LaAg3Zn (I4mm) was studied in DFT-r2SCAN, where its interband ε2 (3 eV) equals 5.0 and its interband ε2 (5 eV) equals 6.0.
Y3Co2B2N3 (I4/mmm) was studied in DFT-r2SCAN, where its interband ε2 (0.5 eV) equals 9.9, its interband ε2 (0.75 eV) equals 12, its interband ε2 (1 eV) equals 21, its interband ε2 (1.25 eV) equals 18, its interband ε2 (1.5 eV) equals 9.9 and its interband ε2 (2 eV) equals 9.8.
ScZr2 (Cmcm) was studied in DFT-r2SCAN, where its interband ε2 (3 eV) equals 15 and its interband ε2 (5 eV) equals 7.0.
Zr2Ni2Cu (Immm) was studied in DFT-r2SCAN, where its interband ε2 (0.5 eV) equals 61, its interband ε2 (0.75 eV) equals 48, its interband ε2 (1 eV) equals 41, its interband ε2 (1.25 eV) equals 33, its interband ε2 (1.5 eV) equals 30 and its interband ε2 (2 eV) equals 22.
LaScMgZn (P4mm) was studied in DFT-r2SCAN, where its interband ε2 (3 eV) equals 7.7 and its interband ε2 (5 eV) equals 6.8.
MgPtCu2 (I-4m2) was studied in DFT-r2SCAN, where its interband ε2 (3 eV) equals 8.9 and its interband ε2 (5 eV) equals 5.8.
Within DFT-r2SCAN, Ti3Mn (Cmcm) is found to have an interband ε2 (3 eV) of 19 and an interband ε2 (5 eV) of 6.3.
MgZn10In (Pmmm) was studied in DFT-r2SCAN, where its interband ε2 (0.5 eV) equals 172, its interband ε2 (0.75 eV) equals 111, its interband ε2 (1 eV) equals 73, its interband ε2 (1.25 eV) equals 46, its interband ε2 (1.5 eV) equals 30 and its interband ε2 (2 eV) equals 25.
La6S5 (C2/m) was studied in r²SCAN+rVV10, where its interband ε2 (3 eV) equals 3.8 and its interband ε2 (5 eV) equals 2.9.
Within DFT-r2SCAN, Ti3Au4In (P4/mmm) is found to have an interband ε2 (3 eV) of 12 and an interband ε2 (5 eV) of 13.
NiAs-type IrSn (P63/mmc) was studied in DFT-r2SCAN, where its interband ε2 (0.5 eV) equals 8.5, its interband ε2 (0.75 eV) equals 13, its interband ε2 (1 eV) equals 16, its interband ε2 (1.25 eV) equals 18, its interband ε2 (1.5 eV) equals 26 and its interband ε2 (2 eV) equals 16.
Y2Pd4InSn (P-3m1) was studied in DFT-r2SCAN, where its interband ε2 (0.5 eV) equals 79, its interband ε2 (0.75 eV) equals 25, its interband ε2 (1 eV) equals 18, its interband ε2 (1.25 eV) equals 16, its interband ε2 (1.5 eV) equals 12 and its interband ε2 (2 eV) equals 6.2.
Within DFT-r2SCAN, Ti3ON (R3c) is found to have an interband ε2 (3 eV) of 16 and an interband ε2 (5 eV) of 6.3.
PdPt4Ag (P4/mmm) was studied in DFT-r2SCAN, where its interband ε2 (3 eV) equals 11 and its interband ε2 (5 eV) equals 4.4.
Ca3IrAl3Ge2 (P-62m) was studied in DFT-r2SCAN, where its interband ε2 (0.5 eV) equals 8.6, its interband ε2 (0.75 eV) equals 13, its interband ε2 (1 eV) equals 15, its interband ε2 (1.25 eV) equals 16, its interband ε2 (1.5 eV) equals 16 and its interband ε2 (2 eV) equals 16.
Pd4Cu5 (Immm) was studied in DFT-r2SCAN, where its interband ε2 (3 eV) equals 10 and its interband ε2 (5 eV) equals 6.3.
Within DFT-r2SCAN, BaAg2Zn (R-3m) is found to have an interband ε2 (0.5 eV) of 53, an interband ε2 (0.75 eV) of 48, an interband ε2 (1 eV) of 27, an interband ε2 (1.25 eV) of 18, an interband ε2 (1.5 eV) of 14 and an interband ε2 (2 eV) of 7.1.
Within DFT-r2SCAN, Ta6RhPt5 (Immm) is found to have an interband ε2 (3 eV) of 14 and an interband ε2 (5 eV) of 11.
Within DFT-r2SCAN, BaNiHfS3 (Cmcm) is found to have an interband ε2 (0.5 eV) of 3.4, an interband ε2 (0.75 eV) of 3.4, an interband ε2 (1 eV) of 4.8, an interband ε2 (1.25 eV) of 4.7, an interband ε2 (1.5 eV) of 4.0 and an interband ε2 (2 eV) of 11.
MgFe3Rh4 (Pmmm) was studied in DFT-r2SCAN, where its interband ε2 (0.5 eV) equals 11, its interband ε2 (0.75 eV) equals 11, its interband ε2 (1 eV) equals 21, its interband ε2 (1.25 eV) equals 29, its interband ε2 (1.5 eV) equals 33 and its interband ε2 (2 eV) equals 32.
BaSrZnGa (F-43m) was studied in DFT-r2SCAN, where its interband ε2 (3 eV) equals 4.3 and its interband ε2 (5 eV) equals 4.4.
Within DFT-r2SCAN, MgPdSn2 (Cmcm) is found to have an interband ε2 (0.5 eV) of 45, an interband ε2 (0.75 eV) of 63, an interband ε2 (1 eV) of 59, an interband ε2 (1.25 eV) of 39, an interband ε2 (1.5 eV) of 29 and an interband ε2 (2 eV) of 23.
Within DFT-r2SCAN, MgPtAu4 (C2/c) is found to have an interband ε2 (0.5 eV) of 89, an interband ε2 (0.75 eV) of 41, an interband ε2 (1 eV) of 21, an interband ε2 (1.25 eV) of 15, an interband ε2 (1.5 eV) of 13 and an interband ε2 (2 eV) of 12.
Within DFT-r2SCAN, La2Rh3PdGa4 (P-4m2) is found to have an interband ε2 (0.5 eV) of 83, an interband ε2 (0.75 eV) of 64, an interband ε2 (1 eV) of 43, an interband ε2 (1.25 eV) of 24, an interband ε2 (1.5 eV) of 20 and an interband ε2 (2 eV) of 17.